DFT results

[PBEsol ΔSCF on r²SCAN+rVV10 geometries] dehydrated amorphous SiO2 with strained, exposed Si sites and 1.4 free OH/nm², N atom (bonded to 2 C and Hf; accepting an H bond from O) of intact adsorbed Hf(NEtMe)4, surface coverage 0.69 nm⁻² (remark: its lab check passed, but had no case like this; one small patch, and a learned potential made the glass; the surface is metastable, as it has a lower form; at best metastable, as a reacted form is lower): N 1s core-level binding energy (CLBE, from the surface's pre-adsorption vacuum level, aligned to one measured peak) = 403.62 eV